DFT results

DFT (PBE) gives Ba2ScTaO6 in Amm2 a density of 6.822 g/cm³, a mean distance to the nearest neighbour of 2.166 Å, a lattice constant a of 8.393 Å, a lattice constant b of 5.877 Å, a lattice constant c of 5.888 Å and a mean distance from the Sc site to its 6 nearest neighbours of 2.133 Å.
DFT (PBEsol) predicts that MgZrRuIn in F-43m has a density of 7.615 g/cm³, a mean distance to the nearest neighbour of 2.863 Å, a lattice constant a of 6.612 Å and a mean distance from the In site to its 8 nearest neighbours of 2.863 Å.